Computed values

G0W0@r2SCAN predicts that Sm2Ti2O5S2 (space group I4/mmm, #139) (r2SCAN-optimized structure) (remark: 4f levels left out) has a theoretical band-gap energy of 2.36 eV. When Sm2Ti2O5S2 (I4/mmm) is measured, the band gap is 2.0 eV (approximate value).
DD-RSH-CAM predicts that a vacancy on the O sublattice in CrVO4-type indium vanadate (on the 8f position with (x, y, z) = (0, 0.25, 0.05)) has a (+1/+2) level relative to the valence band maximum of 3.18 eV and a (+1/+2) level's depth below the conduction band minimum of 3.19 eV.
GW (G0W0@r2SCAN) gives AgMgInSe3 (space group Cm, #8) a theoretical lowest direct bandgap of 1.61 eV, a theoretical electronic band gap Eg with SOC included of 1.58 eV and a theoretical min. direct gap (incl. SOC) of 1.60 eV.
r2SCAN+SOC predicts that Y6FeSn2 (space group P-62m, #189) has an iron orbital moment m_orb for S ∥ c of 0.047 μB and a μ_orb of Fe (spins ∥ a) of 0.056 μB.
r2SCAN gives the 197Au Mössbauer resonance in Hf3Au2Al (space group Fd-3m, #227) a quadrupole splitting (QS) at the Au site of 1.55 mm/s, a gold electric field gradient (Vzz) of 14.6 ×10²¹ V/m² and an EFG asymmetry (Au) of 0.00.
r2SCAN+SOC predicts that CrICl2 (space group C2/m, #12) has a m_orb(Cr) for M ∥ [304] of 0.011 μB, a m_orb(I) for M ∥ [304] of 0.024 μB and a m_orb(I) for M ∥ b of 0.020 μB.
r2SCAN gives Li2CaHgCl6 (space group R3) a mercury electric field gradient (Vzz) of 6.43 ×10²¹ V/m² and an EFG asymmetry (Hg) of 0.00.
r2SCAN predicts that CaH2P4O12 (space group P2_1/c, #14) (300 K) has a κL along a of 2.0 W/m·K, a lattice thermal conductivity along [010] of 2.0 W/m·K and a phonon thermal conductivity parallel to c of 3.5 W/m·K.